Calculated properties

## a-Al2O3 (7.2 OH/nm²), reaction PhSH → SPh* + H* (by S-H scission; PhSH = benzenethiol), lateral cell area: 1.11 nm²
r²SCAN+rVV10 results
remark: not checked against measurements; one patch of a glass that a learned potential made; the slab has a lower form
reaction energy (from the separated reactants to the adsorbed products): -0.91 eV

## SiIN(C(CH3)(NCH3))(CH3)_ad → Me-amd_ad + SiI_ad at the (011) surface of IrSi (Si-terminated, axis convention b < a < c), Me-amd: N,N'-dimethylacetamidinate
rev-vdW-DF2 results
remark: not checked against measurements; an adsorbate has partly split
reaction energy (each species adsorbed separately): 0.41 eV

## bare amorphous HfO2, reaction SiMe3(NMe2) → SiMe3* + NMe2* (SiMe3(NMe2) = (dimethylamino)trimethylsilane), 1.19 nm² cell
optB88-vdW//r²SCAN+rVV10 results
remark: not checked against measurements; one patch of a glass that a learned potential made
reaction energy (from the separated reactants to the adsorbed products, with the surface annealed): -2.50 eV

## bare Cu(111), reaction [C5H9O2]* + Hf(NMe2)4 → NMe2* + [C5H9O2]Hf(NMe2)3* (Hf(NMe2)4 = tetrakis(dimethylamido)hafnium) at a full inhibitor layer of pivalic acid (bound by tBuCOOH → C5H9O2* + ½ H2; 3.4 per nm²), 1.48 nm² cell
r²SCAN+rVV10 results
remark: not checked against measurements
reaction energy (from the separated reactants to the adsorbed products): -0.29 eV

## elementary step CHCHCHC* + O* → CCHCHC* + OH* on Rh(211)
rev-vdW-DF2 results
remark: not checked against measurements
reaction energy (each species adsorbed separately): -0.22 eV

## bond scission in SiHI3* yielding SiHI2* + I* on hexagonal MoSi2(10-11) terminated by Si atoms
rev-vdW-DF2 results
remark: not checked against measurements; the surface itself rearranges; an adsorbate has partly split
reaction energy (each species adsorbed separately): -1.58 eV

## the reaction CH2CHC(O)CHC* + O* → CHCHC(O)CHC* + OH* on Ru(0001)
RPBE//rev-vdW-DF2 results
remark: not checked against measurements
reaction energy (each species adsorbed separately): 0.54 eV

## AlI3* + CuI* → AlI4* + Cu* step on the (001) surface of θ-CuAl2 with Al termination
r²SCAN+rVV10//rev-vdW-DF2 results
remark: this method puts whole depositions too far uphill; an adsorbate has partly split; the surface itself rearranges
reaction energy (each species adsorbed separately): 0.33 eV

## reaction Al(CH3CH(CH2)CH3)2(Cp)* → Al(CH3CH(CH2)CH3)(Cp)* + CH3CH(CH2)CH3* on Al-terminated RuAl(100)
rev-vdW-DF2 results
remark: this method puts whole depositions too far uphill
reaction energy (each species adsorbed separately): -0.03 eV

## C2H5* → CH3CH* + H* on the Si-terminated NbSi2(10-12) surface
r²SCAN+rVV10//rev-vdW-DF2 results
remark: not checked against measurements
reaction energy (each species adsorbed separately): 0.12 eV

## Si40O70 model of amorphous SiOₓ with x = 1.75, reaction Si-Si + HF → Si-F + H-Si of one molecule with one Si-Si bond, for a typical Si–Si bond of 2.32 Å, with 3 O and 1 Si neighbors on the attacked atom and 2 O and 2 Si on the leaving atom, whose other bonds make angles of 106°, 106° and 117° with this bond
rev-vdW-DF2 on r²SCAN+rVV10 geometries results
remark: the same calculation in r2SCAN+rVV10 missed its lab check on reaction energies; the glass is a bond-switching model
reaction energy (from the free gas and the empty glass, negative if favourable): -0.49 eV

## surface reaction AlH(N(CH3)2)(ads) → Al(N(CH3)2)(ads) + H(ads) on W(110)
r²SCAN+rVV10//rev-vdW-DF2 results
remark: this method puts whole depositions too far uphill
reaction energy (each species adsorbed separately): -0.24 eV

## β-Si3N4(0001) without adsorbates, reaction HfCl4 → HfCl3* + Cl* (dissociative adsorption), 1.50 nm² slab cell
ωB97M-V//r²SCAN+rVV10 results
remark: not checked against measurements
reaction energy (from the separated reactants to the product, at the best site found): -6.46 eV

## organosilicate glass (SiCOH) with CH2 as a quarter of its bridges (modelled as Si32C16O48H32), reaction Si-O + HCl → Si-Cl + H-O of one molecule with one Si-O bond, mean over 3 typical bonds
PBE0-D3(BJ) on r²SCAN+rVV10 geometries results
remark: the same calculation in r2SCAN+rVV10 missed its lab check on reaction energies; the glass is a bond-switching model; at some sites the attacked bond doesn't fully break
reaction energy (from the free gas and the empty glass, negative if favourable): 1.09 eV

## H/Si0.5Ge0.5(100)-(2×1) (two H per dimer, one on each atom), reaction Ge-H* + PCl3 → Ge-Cl* + PHCl2, lateral cell area: 1.22 nm²
optB88-vdW//r²SCAN+rVV10 results
remark: not checked against measurements; one random arrangement of the alloy
reaction energy (from the separated reactants to the adsorbed products): -0.82 eV
reaction energy (from the separated reactants to the separated products): -0.44 eV
desorption energy of the gaseous product: 0.37 eV

## loss of one H atom from adsorbed CH2CH(CH2)O to the Mo(111) surface, leaving CH2CH(CH)O* and H*
optB88-vdW//rev-vdW-DF2 results
remark: not checked against measurements
reaction energy (each species adsorbed separately): -0.10 eV

## amorphous InGaZnO4 with 6.9 OH per nm², reaction O-H* + O-SiCl3* → (O)2SiCl2* + HCl (later ligand exchange; following O-H* + SiCl4 → O-SiCl3* + HCl; the grafted Si is bonded to one O of the surface), 1.16 nm² cell
HSE06-D3(BJ)//r²SCAN+rVV10 results
remark: not checked against measurements; may be largely strain; one patch of a glass that a learned potential made
reaction energy (to the separated products): 0.19 eV
reaction energy (to the adsorbed products, before desorption): -0.29 eV
desorption energy of the gaseous product: 0.48 eV

## the reaction CCHO* + O* → CCO* + OH* on Ir(211)
rev-vdW-DF2 results
remark: not checked against measurements
reaction energy (each species adsorbed separately): 0.08 eV

## hydroxylated (0001) surface of wurtzite ZnO with 5.6 bridging OH groups per nm², reaction OH* + BuSH → SBu* + H2O (BuSH = butanethiol), lateral cell area: 1.08 nm²
HSE06-D3(BJ)//r²SCAN+rVV10 results
remark: not checked against measurements; the polar slab has an unscreened field
reaction energy (from the separated reactants to the adsorbed products): -2.19 eV
reaction energy (from the separated reactants to the separated products): -0.95 eV
reaction energy (from the separated reactants to the separated products, with the surface annealed): -1.18 eV
desorption energy of the gaseous product: 1.24 eV

## H/Si(110), reaction H* + H* → H2(g) (recombinative desorption) at two bonded surface atoms (Si-H and Si-H), 1.25 nm² slab cell
RPBE//r²SCAN+rVV10 results
remark: not checked against measurements
reaction energy (to the separated products): 1.88 eV
reaction energy (to the adsorbed products, before desorption): 1.91 eV
desorption energy of the gaseous product: -0.03 eV

## otherwise clean GaAs(110) surface, reaction CH3* + H* → CH4(g) (recombinative desorption) at two bonded surface atoms (Ga-CH3 and As-H), 1.35 nm² slab cell
ωB97M-V//r²SCAN+rVV10 results
remark: not checked against measurements
reaction energy (to the separated products): -0.09 eV
reaction energy (to the adsorbed products, before desorption): -0.30 eV
desorption energy of the gaseous product: 0.22 eV

## the reaction Ir(Me-amd)(CO)* → Ir(Me-amd)* + CO* on Al/Ir-terminated IrAl(110), Me-amd: N,N'-dimethylacetamidinate
r²SCAN+rVV10//rev-vdW-DF2 results
remark: this method puts whole depositions too far uphill
reaction energy (each species adsorbed separately): 0.56 eV

## decomposition CHNH2* → CHNH* + H* over Si-terminated PtSi(011), indexed with b < a < c
optB88-vdW//rev-vdW-DF2 results
remark: not checked against measurements
reaction energy (each species adsorbed separately): -0.16 eV

## SiH4(a) + Cl(a) → SiH3(a) + HCl(a) on tetragonal WSi2(112) (Si-terminated)
optB88-vdW//rev-vdW-DF2 results
remark: not checked against measurements
reaction energy (each species adsorbed separately): 0.73 eV